Simulation summary

crystal  symmetry  case  method  remark  result
trigonal Ba2SrS3  P-3m1  -  PBEsol  -  bulk modulus K 48 GPa
monoclinic MgGa4O7  C2/c  at a pressure of 1.5 GPa  PBEsol  -  volume per atom 12.2 Å3/atom
tetragonal AuZn2AlTe4  I-42m  -  PBEsol  -  formation energy from the elements -0.32 eV atom⁻¹
MgCdZnS3  R3m  -2% uniaxial strain along [11-20]  HSE06  -  computed E_gap 2.82 eV
tetragonal BaPbNb2N2O4  I4mm  -  r2SCAN  -  volume per atom 14.6 Å3/atom
chalcopyrite MgSnAs2  I-42d  -  HSE06  -  volume per atom 27.6 Å3/atom
monoclinic C3ClN  P21/m  -  vdW-DF3-opt1  without LO-TO splitting  highest optical phonon frequency at Γ 2287 1/cm
cubic PtPd6Au  Fm-3m  -  WC  -  volume per atom 15.0 Å3/atom